Computed values

C$_{24}$H$_{36}$N$_2$O$_4$S$_2$ (P$\bar{1}$) | r²SCAN+rVV10 | mean electron effective mass 3.70 electron masses
Ge$_2$Na$_4$PbSe$_6$ (C2) | r²SCAN+rVV10 | mean electron effective mass 0.42 electron masses
GdPS$_2$Se$_2$ (P$\bar{1}$) | r²SCAN+rVV10 | mean electron effective mass 1.20 electron masses
KMgRuCl6 (P312) | r²SCAN+rVV10 | mean electron effective mass 30.00 electron masses
Ba$_2$CdS$_3$ (Pnma) | r²SCAN+rVV10 | mean electron effective mass 0.53 electron masses
Rb3Tl2Cl3F2 (I4/mmm) | r²SCAN+rVV10 | mean electron effective mass 1.30 electron masses
C5H12CuN2O4 (P-1) | r²SCAN+rVV10 | mean electron effective mass 47.00 electron masses
LaPaGe2O8 (I-4m2) | r²SCAN | mean electron effective mass 32.00 electron masses
MgNa$_4$O$_6$Te (C2) | r²SCAN | mean electron effective mass 0.46 electron masses
BaGeLiNaS$_4$ (I$\bar{4}$) | r²SCAN | mean electron effective mass 0.54 electron masses
CsK2Sn2Br7 (Imm2) | r²SCAN+rVV10 | mean electron effective mass 0.35 electron masses
CuF$_6$RbSr (Imma) | r²SCAN | mean electron effective mass 5.80 electron masses